{"compound": "Si(100)-(2×1), with one Cl on each dimer atom", "system": "surface Si atom (bonded to 3 Si, and to C of the adsorbate; 1.9 Å below the adsorbate-free surface's top heavy atom) beside reacted AlEt3 (split into C4H10AlCl (with Cl from the slab, with no bond to the surface) and C2H5 (on Si)), coverage 0.85 per nm²", "method": "r2SCAN ΔSCF on r2SCAN+rVV10 geometries", "remark": "its lab check passed, but had no case like this; other products may be lower", "Si 2p3/2 binding energy (referenced to the vacuum level of the adsorbate-free surface, calibrated to one measured line) [eV]": 104.91, "XPS chemical shift of Si 2p3/2 from the substrate component [eV]": -0.02, "Si 2p3/2 initial-state shift vs. the substrate line [eV]": -0.24, "Si 2p3/2 core-level shift from the substrate line (final-state part only) [eV]": 0.22}